Q: What does HSE06 on r2SCAN geometries give for an In atom (bonded to 4 O and 1 H; to 6 O without the defect; 2.03 Å from the defect) at an O vacancy holding one H (charge -1; as H on metal; the missing O was bonded to 2 In and 1 Zn; nearest metals Zn at 1.4 Å, Ga at 1.5 Å, In at 2.4 Å, Zn at 2.9 Å and Zn at 3.5 Å) in amorphous InGaZnO4 (cooled at 3 K/ps) (remark: such values missed their lab check, which had only other elements; a learned potential made the glass; metals trap two of the electrons, and in HSE06 such forms are almost never as stable as charge +1)?
A: The ¹¹⁵In quadrupolar coupling constant C_Q is -161 MHz.

Task: estimate the HSE06 on r2SCAN geometries result for an In atom (bonded to 4 O; 3.45 Å from the defect) at an O vacancy holding one H (charge -1; as H on metal; the missing O was bonded to 1 In, 1 Ga and 1 Zn; nearest metals Ga at 1.9 Å, Zn at 1.9 Å, In at 2.2 Å, In at 3.5 Å and Ga at 3.5 Å) in amorphous In-Ga-Zn oxide (In:Ga:Zn = 2:1:2) (remark: such values missed their lab check, which had only other elements; a learned potential made the glass; it may ionize in a larger cell; metals trap two of the electrons, and in HSE06 such forms are almost never as stable as charge +1).
Answer: ¹¹⁵In quadrupolar coupling constant C_Q 345 MHz

Task: estimate the DFT-r2SCAN result for an In atom (with a share of the trapped electrons; neighbours O at 2.12, 2.14 and 2.16 Å; H at 2.11 Å; nearest metal In at 2.83 Å; 2.11 Å from the defect) at an O vacancy holding one H (charge -1; as H on metal; the missing O was bonded to 2 In and 1 Ga; nearest metals Ga at 1.7 Å, In at 2.3 Å, In at 2.4 Å, Ga at 3.1 Å and In at 3.2 Å) in non-crystalline In-Ga oxide of metal composition In:Ga = 1:1 (remark: such values missed their lab check, which had only other elements; a learned potential made the glass; metals trap two of the electrons, and in HSE06 such forms are almost never as stable as charge +1; the sign means little, as η is near 1).
Answer: ¹¹⁵In quadrupolar coupling constant C_Q 271 MHz and asymmetry parameter η of the electric field gradient tensor 0.97

Task: estimate the DFT-r2SCAN result for an In atom (bonded to 6 O; 3.89 Å from the defect) at interstitial H (charge -1; as a hydroxyl; nearest metals Zn at 2.5 Å, Ga at 2.5 Å, In at 2.7 Å, Ga at 2.8 Å and Ga at 2.8 Å) in a-InGaZnO (In:Ga:Zn = 2:2:1) (remark: such values missed their lab check, which had only other elements; a learned potential made the glass; metals trap two of the electrons, and in HSE06 such forms are almost never as stable as charge +1).
Answer: ¹¹⁵In quadrupolar coupling constant C_Q 151 MHz and asymmetry parameter η of the electric field gradient tensor 0.69

Q: What does LAK on r2SCAN geometries give for an In atom (bonded to 6 O; 3.66 Å from the defect) at interstitial H (charge +1; as a hydroxyl; nearest metals In at 2.5 Å, In at 2.6 Å, In at 2.7 Å, In at 2.8 Å and In at 3.0 Å) in amorphous In2O3 (remark: such values missed their lab check, which had only other elements; a learned potential made the glass; the sign means little, as η is near 1)?
A: The ¹¹⁵In quadrupolar coupling constant C_Q is -158 MHz.

Q: What does r2SCAN with semicore states give for an In atom (bonded to 5 O at 2.06 to 2.61 Å) in a-InGaZnO (In:Ga:Zn = 4:2:3) (defect-free, quenched sample 2) (remark: such values missed their lab check, which had only other elements; a learned potential made the glass; the sign means little, as η is near 1)?
A: The ¹¹⁵In quadrupolar coupling constant C_Q is -166 MHz.

Q: What does HSE06 on r2SCAN geometries give for an In atom (bonded to 6 O; 3.84 Å from the defect) at an O vacancy (charge 0; the missing O was bonded to 1 In and 2 Ga; nearest metals Ga at 1.6 Å, Ga at 1.9 Å, In at 2.0 Å, Ga at 3.2 Å and In at 3.2 Å) in non-crystalline In-Ga oxide of metal composition In:Ga = 3:1 (remark: such values missed their lab check, which had only other elements; a learned potential made the glass)?
A: The ¹¹⁵In quadrupolar coupling constant C_Q is -197 MHz.

Q: What does DFT-r2SCAN give for an In atom (bonded to 5 O; 3.25 Å from the defect) at interstitial H (charge -1; as H on metal; nearest metals In at 1.8 Å, Ga at 1.9 Å, In at 2.8 Å, In at 3.0 Å and In at 3.2 Å) in amorphous In-Ga-Zn oxide (In:Ga:Zn = 3:1:1) (remark: such values missed their lab check, which had only other elements; a learned potential made the glass; usually not the lowest form at this charge)?
A: The ¹¹⁵In quadrupolar coupling constant C_Q is 133 MHz and the asymmetry parameter η of the electric field gradient tensor is 0.36.

Q: What does r2SCAN with semicore states give for an In atom (bonded to 6 O at 2.04 to 2.38 Å) in a-InGaZnO (In:Ga:Zn = 1:2:1) (defect-free, quenched sample 3) (remark: such values missed their lab check, which had only other elements; a learned potential made the glass)?
A: The ¹¹⁵In quadrupolar coupling constant C_Q is -360 MHz.

Q: What does DFT-r2SCAN give for an In atom (bonded to 6 O; 3.80 Å from the defect) at interstitial H (charge -1; as a hydroxyl; nearest metals In at 2.4 Å, In at 2.5 Å, In at 2.6 Å, In at 2.9 Å and In at 3.1 Å) in a-InGaZnO (In:Ga:Zn = 10:1:1) (remark: such values missed their lab check, which had only other elements; a learned potential made the glass; it may ionize in a larger cell; metals trap two of the electrons, and in HSE06 such forms are almost never as stable as charge +1)?
A: The ¹¹⁵In quadrupolar coupling constant C_Q is -348 MHz and the asymmetry parameter η of the electric field gradient tensor is 0.58.

Task: estimate the LAK on r2SCAN geometries result for an In atom (bonded to 6 O; to 5 O without the defect; 3.79 Å from the defect) at an O vacancy (charge +2; the missing O was bonded to 2 In and 1 Ga; nearest metals In at 2.3 Å, Ga at 2.4 Å, In at 2.4 Å, In at 2.7 Å and Ga at 3.5 Å) in a-InGaZnO (In:Ga:Zn = 2:1:1) (remark: such values missed their lab check, which had only other elements; a learned potential made the glass; includes a lasting rearrangement of the glass).
Answer: ¹¹⁵In quadrupolar coupling constant C_Q 180 MHz

Task: estimate the HSE06 on r2SCAN geometries result for an In atom (neighbours O at 2.07, 2.11, 2.11 and 2.16 Å; nearest metal Zn at 3.16 Å; 2.31 Å from the defect) at an O vacancy (charge +2; the missing O was bonded to 3 In and 1 Ga; nearest metals Ga at 2.2 Å, In at 2.3 Å, In at 2.4 Å, In at 2.5 Å and Zn at 3.2 Å) in amorphous In-Ga-Zn oxide (In:Ga:Zn = 3:1:2) (remark: such values missed their lab check, which had only other elements; a learned potential made the glass).
Answer: ¹¹⁵In quadrupolar coupling constant C_Q 408 MHz and asymmetry parameter η of the electric field gradient tensor 0.67

Q: What does HSE06 on r2SCAN geometries give for an In atom (with a share of the trapped electrons; neighbours O at 2.12, 2.13, 2.17, 2.23 and 2.28 Å; nearest metal Zn at 2.82 Å; 2.1 Å from the defect) at an O vacancy (charge 0; the missing O was bonded to 3 In and 1 Zn; nearest metals Zn at 1.9 Å, In at 2.1 Å, In at 2.2 Å, In at 2.7 Å and Zn at 3.3 Å) in non-crystalline In-Zn oxide of metal composition In:Zn = 1:1 (remark: such values missed their lab check, which had only other elements; a learned potential made the glass; the structure isn't a minimum in HSE06; it may ionize in a larger cell)?
A: The ¹¹⁵In quadrupolar coupling constant C_Q is 116 MHz and the asymmetry parameter η of the electric field gradient tensor is 0.47.

Q: What does DFT-r2SCAN give for an In atom (bonded to 6 O; 3.52 Å from the defect) at an O vacancy holding one H (charge -1; as H on metal; the missing O was bonded to 2 Ga and 1 Zn; nearest metals Ga at 1.6 Å, Zn at 2.0 Å, In at 3.0 Å, Zn at 3.2 Å and Zn at 3.4 Å) in a-InGaZnO (In:Ga:Zn = 1:1:2) (remark: such values missed their lab check, which had only other elements; a learned potential made the glass; it may ionize in a larger cell; metals trap two of the electrons, and in HSE06 such forms are almost never as stable as charge +1; includes a lasting rearrangement of the glass)?
A: The ¹¹⁵In quadrupolar coupling constant C_Q is 192 MHz and the asymmetry parameter η of the electric field gradient tensor is 0.15.

Task: estimate the HSE06 on r2SCAN geometries result for an In atom (with a share of the trapped electrons; neighbours O at 2.16, 2.16, 2.16 and 2.25 Å; nearest metal Zn at 2.87 Å; 1.77 Å from the defect) at an O vacancy (charge 0; the missing O was bonded to 2 In and 2 Zn; nearest metals Zn at 1.7 Å, In at 1.8 Å, In at 2.1 Å, Zn at 2.9 Å and Zn at 3.5 Å) in amorphous In-Zn oxide (In:Zn = 1:2) (remark: such values missed their lab check, which had only other elements; a learned potential made the glass; it may ionize in a larger cell).
Answer: ¹¹⁵In quadrupolar coupling constant C_Q 167 MHz and asymmetry parameter η of the electric field gradient tensor 0.26

Q: What does LAK on r2SCAN geometries give for an In atom (bonded to 5 O; 2.78 Å from the defect) at interstitial H (charge -1; as a hydroxyl; nearest metals In at 2.6 Å, In at 2.7 Å, In at 2.8 Å, In at 2.9 Å and In at 2.9 Å) in non-crystalline In-Zn oxide of metal composition In:Zn = 5:1 (remark: such values missed their lab check, which had only other elements; a learned potential made the glass; it may ionize in a larger cell; metals trap two of the electrons, and in HSE06 such forms are almost never as stable as charge +1; includes a lasting rearrangement of the glass)?
A: The ¹¹⁵In quadrupolar coupling constant C_Q is -175 MHz.

Q: What does DFT-r2SCAN give for an In atom (bonded to 5 O; 3.95 Å from the defect) at interstitial H (charge -1; as H on metal; nearest metals In at 1.9 Å, In at 2.0 Å, In at 2.4 Å, Ga at 2.7 Å and Ga at 3.2 Å) in non-crystalline In-Ga oxide of metal composition In:Ga = 2:1 (remark: such values missed their lab check, which had only other elements; a learned potential made the glass; usually not the lowest form at this charge)?
A: The ¹¹⁵In quadrupolar coupling constant C_Q is -268 MHz and the asymmetry parameter η of the electric field gradient tensor is 0.68.

Task: estimate the LAK on r2SCAN geometries result for an In atom (bonded to 5 O; 3.71 Å from the defect) at an O vacancy (charge +2; the missing O was bonded to 4 In; nearest metals In at 2.2 Å, In at 2.2 Å, In at 2.7 Å, In at 3.4 Å and In at 3.7 Å) in a-InGaZnO (In:Ga:Zn = 4:1:1) (remark: such values missed their lab check, which had only other elements; a learned potential made the glass; includes a lasting rearrangement of the glass; the sign means little, as η is near 1).
Answer: ¹¹⁵In quadrupolar coupling constant C_Q -222 MHz

Task: estimate the LAK on r2SCAN geometries result for an In atom (bonded to 5 O and 1 H; to 5 O without the defect; 2.17 Å from the defect) at interstitial H (charge -1; as H on metal; nearest metals In at 2.1 Å, In at 2.2 Å, In at 2.2 Å, In at 2.9 Å and Zn at 2.9 Å) in a-InGaZnO (In:Ga:Zn = 5:1:6) (remark: such values missed their lab check, which had only other elements; a learned potential made the glass; usually not the lowest form at this charge).
Answer: ¹¹⁵In quadrupolar coupling constant C_Q -100 MHz

Task: estimate the HSE06 on r2SCAN geometries result for an In atom (bonded to 5 O; 3.87 Å from the defect) at interstitial H (charge -1; as a hydroxyl; nearest metals Ga at 2.5 Å, In at 2.6 Å, Ga at 2.7 Å, In at 2.7 Å and In at 3.5 Å) in non-crystalline In-Ga oxide of metal composition In:Ga = 1:2 (remark: such values missed their lab check, which had only other elements; a learned potential made the glass; metals trap two of the electrons, and in HSE06 such forms are almost never as stable as charge +1; includes a lasting rearrangement of the glass).
Answer: ¹¹⁵In quadrupolar coupling constant C_Q -170 MHz

Q: What does LAK on r2SCAN geometries give for an In atom (bonded to 5 O; 3.82 Å from the defect) at interstitial H (charge +1; as a hydroxyl; nearest metals Ga at 2.4 Å, Zn at 2.5 Å, Zn at 2.6 Å, Zn at 3.1 Å and Ga at 3.2 Å) in a-InGaZnO (In:Ga:Zn = 5:1:3) (remark: such values missed their lab check, which had only other elements; a learned potential made the glass; includes a lasting rearrangement of the glass; the sign means little, as η is near 1)?
A: The ¹¹⁵In quadrupolar coupling constant C_Q is 142 MHz.